Compound	Space group	Case	Functional	Remark	Static k value	measured
Ga3AlP2Sb2	C2, no. 5	ε_biax = -3% in the (100) plane, all other strains zero	GGA-PBEsol	doubtful	14.2	-
CsK2Br3	Immm	-	GGA-PBEsol	-	6.4	-
strontium stannate	Imma, no. 74	shear strain of +2.25% between the [001] and [100] directions	r²SCAN	-	16.8	unstrained SrSnO3 (Pnma): static permittivity = 12 (ceramic)
aluminum arsenate	F-43m, no. 216	-	GGA-PBEsol	-	4.2	-
Ga2RbCsS4	C2, no. 5	-	GGA-PBEsol	-	10.1	-
NbLa2LiO6	P2_1/c, no. 14	ε_biax = +1% in the (001) plane, all other strains zero	r²SCAN	-	37.9	-
InAgGeS4	I-4, no. 82	-	r²SCAN	-	8.9	-
CaAlNO	Pmc21	-	r²SCAN	-	9.0	-
calcium fluoride	Fm-3m, no. 225	+2% strain applied along the [110] axis	GGA-PBEsol	-	8.3	unstrained CaF2 (fluorite, Fm-3m): static permittivity = 6.8 (298 K, colourless)
MgZnRb2F6	Fm-3m	-	r²SCAN	-	6.5	-
ZrCa2O4	Pbam, no. 55	-	r²SCAN	-	18.5	-
LiYO2	P6_3/mmc, no. 194	-	LDA+U	-	19.3	-
SnCdLi2S4	I-42m, no. 121	-3% (001) biaxial strain	r²SCAN	-	7.6	-
Zn2Sc3InO8	R-3m	on the lattice of Zn2Al3InO8	GGA-PBEsol	-	12.0	-
Cs2LiTlCl6	Fm-3m	-	r²SCAN	-	14.2	-
MgCa2F6	P-31m	-1.5% uniaxial strain along [0001]	GGA-PBEsol	-	7.3	-
Si2Te3S	C2	-	GGA-PBEsol	doubtful	11.6	-
Ca4As2HI	R-3m, no. 166	-	r²SCAN	-	38.0	-
AgAlGeSe4	I-4	-	r²SCAN	-	9.4	-
W2HgZn3O8	P1, no. 1	+2.4% strain applied along the [001] axis	r²SCAN	-	18.3	-
PbTi2O5	Pmmn	-	GGA-PBEsol	-	26.4	-
TiLa2MgO6	C2/m, no. 12	-1.2% strain applied along the [001] axis	GGA-PBEsol	-	36.7	unstrained TiLa2MgO6 (complex perovskite, P21/c): static permittivity = 27.6 (at microwave frequency)
K3GeSe3	C2/m	-	GGA-PBEsol	-	9.3	-
ZnCd2Te3	Cmc2_1, no. 36	-	GGA-PBEsol	doubtful	11.4	-